Calculated properties

Calculations on Pd₃Zn (Pm3̄m) (biaxially strained by +1.5% in the (001) plane, cell otherwise fixed) with DFT-r2SCAN (remark: without LO-TO splitting) yield a maximum zone-center phonon frequency (no LO-TO splitting) of 207 cm-1.

With HSEsol, we obtain for Sc₂ZnSi₂ (P4/mbm) a D(E) averaged from about 0.2 eV below to about 0.2 eV above EF of 0.204 states/eV per atom.

Calculations on HfMoN (P4/nmm) with SG4 yield an elastic stiffness constant C33 of 515.0 GPa, an elastic stiffness constant C44 of 126.6 GPa, a Poisson's ratio (Voigt–Reuss–Hill average) of 0.259, a polycrystalline longitudinal sound velocity of 6.279 km/s, a transverse acoustic velocity vT in polycrystalline form of 3.581 km/s and a Debye temperature from elastic constants of 505.8 K.

With AM05, we obtain for NaLiTlSb (R3m) (remark: doubtful: it relaxed to a cell whose proportions differ from the given one's by over 8%) a Debye temperature from elastic constants of 120.8 K.

With vdW-DF-C09, we obtain for HfRh₂Ga (I4/mmm) a D(E) averaged from about 0.2 eV below to about 0.2 eV above EF of 0.264 states/eV per atom and a mean Fermi speed of 7.116 10⁵ m/s.

Calculations on Sn₂Pb₂SSe₂Te (Pmm2) with DFT-r2SCAN yield a volume of 30.0 Å³/atom.

With DFT-PBEsol, we obtain for Mg2ScAg (F-43m) a lowest zone-center optical phonon frequency (negative if imaginary) of 119.4 cm-1, a λep of 0.224 and a mean free path le of conduction electrons at room temperature of 9.226 nm.

With MACE-MPA-0 (machine-learned potential), we obtain for η-AuSn₄ (Ccce) (under uniaxial strain of +1.5% in the [100] direction) an E_strained − E_unstrained of 0.660 meV atom⁻¹ and a uniaxial stress (tension positive) of 0.539 GPa.

Calculations on NbZrCN (R3m) with r2SCAN+rVV10 yield a calculated band gap of 0.00 eV.

Calculations on PtAs (P3̄m1) with DFT-PBEsol yield a volume of 19.2 Å³/atom.

Calculations on BaZrIr (P4/nmm) with BLYP (remark: doubtful: it relaxed to a cell whose proportions differ from the given one's by over 8%) yield an E_form of -0.73 eV/atom.

Calculations on Ru₂CuAl₃ (Cmmm) with DFT-HSE06 yield an E_form of -0.77 eV/atom.

With EAM (force field), we obtain for CoPd₃Ni₄ (P4/mmm) a K0 of 153 GPa.

With DFT-r2SCAN, we obtain for Sb2GaP3 (R3) an E_form of 0.17 eV/atom.

Calculations on LiAg₃O₂ (Pn3̄m) with DFT-r2SCAN (remark: doubtful: the cell and its end members may not have kept one structure) yield an energy relative to the composition-weighted average of Li₂O and Ag₂O in their Fm3̄m forms of 140.1 meV atom⁻¹.

Calculations on BeCd₃Te₄ (I4̄2m) with DFT-PBEsol yield a lowest zone-center optical phonon frequency (negative if imaginary) of 39.98 cm-1.

Calculations on CsScGeBr₃Cl₃ (P1) with DFT-r2SCAN yield a ρ_calc of 3.028 g/cc, a mean nearest-neighbour distance of 2.671 Å, a lattice constant a of 6.889 Å, a length of lattice vector b of 6.900 Å, a lattice parameter c of 7.923 Å and a mean distance d_avg of the 6 nearest atoms from the Cs site of 3.570 Å.

Experimentally, Sb2S3 (Pnma) has a band gap of 1.7 eV (0 K). Calculations on diantimony trisulfide (P3̄m1) with HSE06+D3 yield a calculated band gap of 0.97 eV.

With DFT-r2SCAN, we obtain for PtPd₃ (Cmmm) a lattice constant a of 5.527 Å, a length of lattice vector b of 7.848 Å, a lattice parameter c of 2.762 Å, a ρ_calc of 14.26 g/cc and a mean nearest-neighbour distance of 2.762 Å.

With DD-PBE0, we obtain for BeZnTe2 (R3m) (+3% biaxial strain in the (0001) plane) a calculated minimum direct band gap of 2.450 eV.

Calculations on MoAl₇ (P2/m) with DFT-r2SCAN (remark: doubtful) yield a λep of 1.188.

With M05-2X, we obtain for CsRbK₂ZnSb₂ (R3m) a calculated band gap of 3.13 eV.

Calculations on Y2CS (R3m) (-1.5% biaxial strain in the (11-20) plane) with PET-OMAD-S (machine-learned potential) yield a volume of 18.1 Å³/atom.

With HISS, we obtain for CeSnO₄ (P4/mmm) (-4.5% (001) biaxial strain) a calculated band gap of 2.92 eV.